{"formula": "Ta2MgN4", "sg": "R-3, #148", "xc": "r2SCAN meta-GGA", "E_f [eV/atom]": -1.21}
{"formula": "1T-TaSe2", "sg": "P-3m1, #164", "xc": "r2SCAN meta-GGA", "E_f [eV/atom]": -0.91}
{"formula": "Ca16Sn15WO48", "sg": "R3", "xc": "B3LYP", "E_f [eV/atom]": -2.38}
{"formula": "MnNi2Ga3", "sg": "P-3m1", "xc": "r2SCAN meta-GGA", "E_f [eV/atom]": -0.27}
{"formula": "CuDyPbSe3", "sg": "Pnma, #62", "xc": "r2SCAN meta-GGA", "E_f [eV/atom]": -1.19}
{"formula": "Be3Cu", "sg": "R3m, #160", "xc": "r2SCAN meta-GGA", "E_f [eV/atom]": -0.12}
{"formula": "MgSrSi", "sg": "Pnma, #62", "xc": "r2SCAN meta-GGA", "E_f [eV/atom]": -0.47}
{"formula": "HfGeSi", "sg": "Cmcm, #63", "xc": "GGA-PBEsol", "E_f [eV/atom]": -0.60}
{"formula": "TiFeSr2O6", "sg": "P4/mmm, #123", "xc": "r²SCAN+U", "E_f [eV/atom]": -2.84}
{"formula": "Sn2Zr6C", "sg": "Fm-3m, #225", "xc": "r2SCAN meta-GGA", "E_f [eV/atom]": -0.53}
{"formula": "W3Ge", "sg": "P4/nmm", "case": "no spin", "xc": "r2SCAN meta-GGA", "E_f [eV/atom]": 0.06}
{"formula": "VInI3", "sg": "Cmcm, #63", "xc": "r²SCAN+U", "E_f [eV/atom]": -0.64}
{"formula": "Pt2Co", "sg": "P6_3/mmc, #194", "xc": "r2SCAN meta-GGA", "E_f [eV/atom]": -0.08}
{"formula": "CsNbB2O6", "sg": "Pmn21", "xc": "r2SCAN meta-GGA", "E_f [eV/atom]": -2.71}
{"formula": "TaTi7N8", "sg": "Fm-3m, #225", "xc": "r2SCAN meta-GGA", "E_f [eV/atom]": -1.85}
{"formula": "AlGa26NbTi8BaO5", "sg": "I4mm, #107", "xc": "r2SCAN meta-GGA", "E_f [eV/atom]": -0.85}